First-principles data

With PBEsol, we obtain for a (101)-oriented Al5Ni2TaTi2 surface (P4/mbm) (7.1 Å film) a work function φ of 4.1 eV.
With r²SCAN, we obtain for a (010)-oriented Sn2Pd2La surface (C2/m) (13.6 Å film) a mean distance to the closest neighbouring atom of 2.769 Å, a height difference between the highest and lowest nuclei in the film of 12.90 Å and a shortest interatomic distance d_min of 2.600 Å.
With PBEsol, we obtain for the (110) surface of BaYAg2 (P4/mmm) (10.6 Å film) a γ_surf of 0.7 J/m².
Calculations on a neutral vacancy on the Ge sublattice (V(Ge)) (site 2 of 3) in BaSi2-type SrGe2 (24-atom cell) with PBEsol (remark: doubtful: the moment doesn't fit the electron count, so bands are partly filled on this k-mesh) yield a total spin magnetic moment of the cell of 0.625 Bohr magnetons and a largest local spin magnetic moment μ_spin of 0.062 Bohr magnetons.
With LDA, we obtain for a (010)-oriented AlZnTi3 surface (Cmcm) (10.3 Å film) (remark: doubtful: it includes the strain energy of another functional's geometry) a γ_surf of 2.6 J/m².
Calculations on a neutral O vacancy (site 6 of 6) in MgCdZn4O6 (Pm) (24-atom cell, from the pure elements) with HSE06 yield a formation energy of 3.3 eV.
Calculations on a (100)-oriented Al2Ti2Hf surface (P4/mbm) (11.1 Å film) with HSE06 yield a work function φ of 3.9 eV.
Calculations on a P-on-O substitution (P(O)) (site 6 of 8) in NbTaAl2O8 (Cm) (12.5% P) with PBEsol yield a total spin magnetic moment of the cell of 1 Bohr magnetons and a largest local spin magnetic moment μ_spin of 0.313 Bohr magnetons.
Calculations on Sc2CS (P63/mmc) with r²SCAN yield a N(E) within ~0.2 eV of E_F of 0.025 states/eV per atom.
Calculations on a neutral Pb vacancy (site 1 of 3) in Pb4SeTe3 (Pmmm) (32-atom cell, from the pure elements) with PBEsol (remark: doubtful) yield a formation energy of 2.1 eV.
With LDA, we obtain for a (110)-oriented RhIrMnHf surface (F-43m) (4.4 Å film) a work function φ of 4.2 eV.
With HSE06, we obtain for a neutral vacancy on the O sublattice (V(O)) in PbCoO6At (P312) (27-atom cell) (remark: doubtful) a calculated widest gap in the density of states around E_F of 1.038 eV.
Calculations on a (100)-oriented FeLaGe3 surface (I4mm) (4.3 Å film) with PBEsol yield a N(E) within ~0.2 eV of E_F of 0.785 states/eV per atom, a spin polarization ratio near the Fermi energy of -51.46 % and a largest local spin magnetic moment μ_spin of 2.129 Bohr magnetons.
Calculations on a F-on-O substitution (F(O)) (5-fold site) in CrLiRbO4 (P31c) (1 in 24) with r2SCAN+rVV10 yield a total spin magnetic moment of the cell of 1 Bohr magnetons and a largest local spin magnetic moment μ_spin of 0.829 Bohr magnetons.
Calculations on Zn substituting for Cu (5-fold site) in CaCu2As2 (Cmme) (1 in 12) with r²SCAN yield a N(E) within ~0.4 eV of E_F of 0.263 states/eV per atom.
With HISS, we obtain for a (111)-oriented ReTl2Cl6 surface (Fm-3m) (11.2 Å film) (remark: not the ground state) a calculated E_g of 3.5 eV.
Calculations on Cu13Pt2 (P-1) with PBEsol yield an enthalpy of formation of -0.1 eV atom⁻¹.
With HSE06, we obtain for MgNi6As4 (P-6m2) a calculated E_g of 0.0 eV.
Calculations on a Re-on-Ti substitution (Re(Ti)) in L21 AlCu2Ti (1 in 8) with LDA (remark: doubtful: it includes the strain energy of another functional's geometry) yield a substitution energy of 2.7 eV.
With MACE-MPA-0 (machine-learned potential), we obtain for a (001)-oriented In2Ag2Au3 surface (C2/m) (12.9 Å film) a γ_surf of 0.7 J/m².
Calculations on a neutral vacancy on the S sublattice (V(S)) (next to 3 Ta) in TaHf2S2Se4 (P3m1) (36-atom cell) with vdW-DF yield a N(E) within ~0.4 eV of E_F of 0.240 states/eV per atom.
Calculations on W2P3 (C2/m) with r2SCAN+D3(BJ)-ATM+SOC yield a V/N of 15 A^3/atom.
Calculations on a (100)-oriented Hf3CSb surface (Cmcm) (5.2 Å film) with PBEsol yield a γ_surf of 2.3 J/m².
As measured, InP (F-43m) has a band gap of 1.35 eV (300 K). Calculations on InP (P42/mnm) with HSE06 yield a calculated E_g of 1.5 eV.
Calculations on Cu7Pt3Co2 (Cmmm) with EAM (force field) yield a K_0 of 164 GPa.
With SOGGA11, we obtain for Hf2Zr2Zn2In5 (Pm) a N(E) within ~0.4 eV of E_F of 0.471 states/eV per atom and a Zr4Zn2In5–Hf4Zn2In5 mixing energy (P2/m endmembers as reference) of -0.731 meV atom⁻¹.
With PET-MAD-S 1.6 (machine-learned potential), we obtain for a (11-20)-oriented ZnSrLiF6 surface (P312) (5.1 Å film) a γ_surf of 0.5 J/m².
Calculations on Ag2GeS2Te (Imm2) with HISS yield a calculated E_g of 1.4 eV.
With HSE06, we obtain for ZnRu5Nb4 (P4/mmm) a calculated E_g of 0.0 eV.
With r²SCAN, we obtain for the (100) surface of Pd2AuGa2 (P4/mbm) (3.6 Å film) a work function φ of 4.4 eV.
With MACE-MPA-0 (machine-learned potential), we obtain for a neutral Yb-on-Ir antisite in YbIr2 (Fd-3m) (24-atom cell, Ir-rich) a formation energy of 2.6 eV.
Calculations on Zn5Pd (Amm2) with r²SCAN yield a unit cell dimension a of 4.300 Å, a unit-cell parameter b of 8.229 Å, a unit-cell edge length c of 4.720 Å, a ρ of 8.616 g/cm3, a mean distance to the closest neighbouring atom of 2.666 Å and an average distance from Pd to its 12 nearest neighbors of 2.701 Å.